First-principles data

With DFT-HSE06, we obtain for Os_Ti in tetragonal STO (charge +2, spin 1, about C1 symmetry, nucleus: Sr with 12 O at 2.66 to 2.88 Å, 3.42 Å from the atom with the most spin, mean of 2 alike) (remark: some of the distortion may be the host's own; the isotropic part lacks core polarization) a principal ⁸⁷Sr hyperfine value (smallest in size) of -0.37 MHz, a principal ⁸⁷Sr hyperfine value (middle in size) of -0.48 MHz and a principal ⁸⁷Sr hyperfine value (largest in size) of -0.79 MHz.